Computed values

We ran HSEsol on Li3PSe4 in P-43m and found that its formation energy is -0.88 eV/atom.

When Be4TeO7 in F-43m, cubic is calculated with PBE, the formation energy is -2.13 eV/atom.

We ran PBE on Sc2TiPt5 in P4/mmm, tetragonal and found that its formation energy is -1.03 eV/atom.

When Sr2BeP2 in Cmc2_1, orthorhombic is calculated with HSE06, the formation energy is -1.00 eV/atom.